Computed values

Within PET-MAD-S 1.6 (machine-learned potential), ordered Ti4CSe0.5S0.5 in C222, #21 is found to have a formation energy of -0.59 eV/atom.
Within r²SCAN+rVV10, a sheet of PbSb2Te4 in R-3m (1 layer) is found to have a formation energy of -0.18 eV/atom.
Within GGA-PBEsol, Pb2SnSe2Te in Imm2, #44 is found to have a formation energy of -0.43 eV/atom.
Within GGA-PBE, ordered LiIn0.25Ga0.75Se2 in R3m, #160 is found to have a formation energy of -0.81 eV/atom.
Within GGA-PBE, Zr4O4Te3S in R3, #146 is found to have a formation energy of -2.07 eV/atom.
lutetium nickel borocarbide in I4/mmm, #139 was studied in GGA-PBEsol, where its formation energy equals -0.53 eV/atom.
Within PET-OMAD-S+D3(BJ) (machine-learned potential), a sheet of BiSbIBr5 is found to have a formation energy of -0.80 eV/atom.
Within DFT-LDA, GeSc2Te4 in I-4m2, #119 is found to have a formation energy of -0.85 eV/atom.